Crystal; Case; Theory; Remark; Result
amorphous tantalum hafnium oxide (Hf/(Ta+Hf) = 0.06); -; r2SCAN+rVV10; a learned potential made the glass; "electronic contribution to the dielectric constant 4.28; ε(0) 19.1"
amorphous Si3N4; Ag on Si's site, mean over sites; HSE06; "this method failed its lab check in oxides; a learned potential made the glass"; "trap level Et − Ev (0/-) 0.94 eV; trap depth Ec − Et (0/-) 3.27 eV; trap level Et − Ev (-/2-) 1.54 eV; trap depth Ec − Et (-/2-) 2.67 eV; trap level Et − Ev (2-/3-) 2.46 eV; trap depth Ec − Et (2-/3-) 1.75 eV"